First-principles data

LDA on r2SCAN+rVV10 geometries gives an isolated slab with 6 metal-atom layers built from bulk P42/nmc HfO2 in the (101) orientation (indexed on a 3.6 × 3.6 × 5.2 Å cell, with 2 H2O taken up on each face, doped with 1 Si for Hf per 45 Å² cell, dopants in the outermost cation layer at the face with the lower vacuum level before doping) (remark: the same calculation in r2SCAN+rVV10 missed its lab check; includes the doped film's leaving its phase) a segregation energy from the film's middle (negative if favorable) of -0.320 eV per Si.